{"compound": "amorphous In-Ga-Zn oxide (In:Ga:Zn = 10:1:1)", "system": "O atom (bonded to 3 In and 1 Ga; to 3 In without the defect; 3.52 Å from the defect) at interstitial H (charge +1; as a hydroxyl; nearest metals Ga at 2.4 Å, In at 2.6 Å, In at 2.8 Å, In at 2.9 Å and Zn at 3.2 Å)", "method": "r2SCAN", "remark": "not checked against measurements; a learned potential made the glass; includes a lasting rearrangement of the glass; without the cell's charged background, about 0.2 eV higher per unit of positive charge; with the core hole its sign may differ", "initial-state O 1s binding-energy shift (relative to its element's mean in the defect-free film) [eV]": 0.35, "initial-state O 1s binding-energy shift (relative to the same atom without the defect) [eV]": 0.36}
{"compound": "uncharged 180° domain wall in an SnS-type monolayer of Sn2SSe (Sn and S above, Sn and Se below)", "system": "initial wall position on a row containing the top metal, 6-cell supercell holding two walls", "method": "LDA", "remark": "not checked against measurements; the wall may be at a saddle, and functionals differ widely", "wall energy (negative if stripes are preferred) [meV/Å]": 7.63, "peak polar displacement between the walls as a share of the uniform layer's": 0.45}
{"compound": "Bi-doped ZnO (P63mc, 2.78% of Zn sites substituted, 1.2×10²¹ cm⁻³)", "system": "periodic charge-neutral doping, pristine r2SCAN lattice constants, SOC not included", "method": "LAK on r²SCAN geometries", "remark": "not checked against measurements; one dopant per cell can't show mixed charge states", "number of free electrons per dopant": 1}
{"compound": "polar orthorhombic hafnium oxide", "space_group": "Pca2_1, No. 29", "system": "Ta_Hf-H_i associate, lowest-energy structure taken separately for each charge", "method": "DD-r²SCAN", "remark": "not checked against measurements", "transition level above valence band (0/-1) [eV]": 5.22, "pressure coefficient of the transition level's height above the valence band (0/-1) [meV/GPa]": 21, "pressure coefficient of the transition level's depth below the conduction band (0/-1) [meV/GPa]": -10}
{"compound": "amorphous ZrF4", "system": "reaction Zr(C2H5)2* + F* + C2H6(g) → Zr(C2H5)3* + HF(g) at a top Zr atom (originally bonded to 6 F), 1.39 nm² cell", "method": "HSE06-D3(BJ)//r²SCAN+rVV10", "remark": "not checked against measurements; one site of one small amorphous model", "reaction energy of the ligand's uptake [eV]": 2.73}
{"compound": "m-zirconia", "system": "Tc_Zr defect, charge -1, spin 1, about C1 symmetry, nucleus: Zr with 7 O at 2.06 to 2.28 Å, 3.34 Å from the atom with the most spin", "method": "PBEsol on HSE06 geometries", "remark": "hardly checked against measurements for such a metal; the isotropic part is numerically unsure by about 3 MHz; the isotropic part lacks core polarization", "isotropic ⁹¹Zr hyperfine coupling a [MHz]": -5.54}
{"compound": "pristine α-Al2O3(0001)", "system": "one impact of a neutral 25 eV Ar atom, incident along the normal, on a line that passes 0.74 Å from O 0.1 Å below the top and 1.36 Å from Al at the top, slab at 0 K, depths below the host's highest atom, negative above it", "method": "r²SCAN molecular dynamics", "remark": "the total energy wasn't well conserved; one trajectory, not a mean", "gain in potential energy (at 1.2 fs) [eV]": -0.03, "gain in potential energy (at 7.1 fs) [eV]": -0.04, "gain in potential energy (at 13 fs) [eV]": 0.27, "gain in potential energy (at 18.9 fs) [eV]": 2.78, "gain in potential energy (at 26.5 fs) [eV]": 11.01, "gain in potential energy (at 43.7 fs) [eV]": 15.37}
{"compound": "OH-terminated α-cristobalite SiO2(101) with 4.9 single Si-OH groups per nm²", "system": "band of the O-H stretch of weakly hydrogen-bonded OH bonded to Si (one mode per cell) at the reacting site before the step Al-O-H* + Hf(NMe2)4 → Al-O-Hf(NMe2)3* + HNMe2 (earlier: AlMe3 monomer binds at O-H and loses Me as CH4, then H2O replaces the grafted group's Me with OH, releasing CH4 (twice)), computational cell 1.6 nm² in area", "method": "PBEsol", "remark": "not checked against measurements; rough, from few k-points", "infrared intensity (per cell, summed over both in-plane directions) [km/mol]": 81}